Formula & Space group & Theory & Result \\
\hline
Rb3ZrSe3 & C2/m, no. 12 & r²SCAN+rVV10 & distance between the nearest zirconium and selenium atoms 2.55 angstrom; distance between the nearest rubidium and selenium atoms 3.24 angstrom \\
ordered Hf0.25Zr0.75Sb & P3m1, no. 156 & r²SCAN & CIELAB lightness 71; CIELAB red-green coordinate a* 2; b* (CIELAB color) 0.00; chroma (C*_ab) 2 \\
WMo7 & R-3m & r²SCAN & calculated band gap E_g 0.00 eV \\
Au8Zn2Ga & C2/m, no. 12 & r²SCAN & interband part of Im ε(ω) at a photon energy of 3 eV 8.0; interband part of Im ε(ω) at a photon energy of 5 eV 4.7 \\
CuGe2SiP4 & I-42m, no. 121 & r²SCAN & volume per atom 19.1 Å³/atom \\
Y3Mg3Ir2Pd & P-62m & r²SCAN & interband part of Im ε(ω) at a photon energy of 3 eV 12; interband part of Im ε(ω) at a photon energy of 5 eV 4.6 \\
Nb3AtBr7 & P3m1, no. 156 & r²SCAN+rVV10 & highest spin moment in any atom-centred sphere 0.18 μ_B \\
ScMgNi4 & F-43m, no. 216 & r²SCAN & electric field gradient (EFG) V_zz at scandium nuclei 0.00 ×10²¹ V/m²; electric field gradient (EFG) V_zz at magnesium nuclei 0.00 ×10²¹ V/m²; electric field gradient (EFG) V_zz at nickel nuclei -2.51 ×10²¹ V/m²; electric field gradient asymmetry η at the nickel nucleus 0.00; abs(C_Q) for Ni 9.82 MHz; Ni NQR frequency ν_NQR (highest line) 4.91 MHz \\
Y2Pd3PtAl2 & P3m1, no. 156 & r²SCAN & B_0 117 GPa \\
C18H7F5 & C2/c & r²SCAN+rVV10 & volume per atom 11.3 Å³/atom \\
Ti2NbMo3 & Imma & r²SCAN & ω_p 5.95 eV; √⟨v_F²⟩ 3.81 ×10⁵ m/s; bulk resistivity × electron mean free path 5.97 ×10⁻¹⁶ Ω m²; lowest plasma frequency ω_p 5.29 eV; maximum Drude plasma frequency 6.81 eV; ρλ along the most favorable axis 4.80 ×10⁻¹⁶ Ω m² \\
NiPtAu2Sn6 & P21/c, no. 14 & r²SCAN & distance between the nearest nickel and tin atoms 2.55 angstrom; distance between the nearest platinum and tin atoms 2.69 angstrom; distance between the nearest gold and tin atoms 2.72 angstrom \\
CaTa6Sn6 & P6/mmm, no. 191 & r²SCAN & abs(C_Q) for Ta 2388 MHz; Ta NQR frequency ν_NQR (highest line) 460 MHz \\
TeSeBr & Cmcm, no. 63 & r²SCAN+rVV10 & DOS(E_F) (with SOC) 0.25 per eV per atom \\
RbTlZrS3 & P21/m, no. 11 & r²SCAN+rVV10 shifted to the HSE06 gap & calculated onset–gap separation (E_onset − E_gap) 0.21 eV; energy at which direct absorption first reaches 10 per micrometre 2.80 eV; 589 nm absorption coefficient due to k-conserving transitions 0.75 per μm; ideal solar cell efficiency η (thickness L = 0.5 μm, direct absorption) 18.1 % \\
TiP-type HfP & P63/mmc & r²SCAN & occupation n_5d per Hf atom 3.1; occupation n_3p per P atom 3.8; P 3p-band center vs. E_F (occupied states) -4.27 eV \\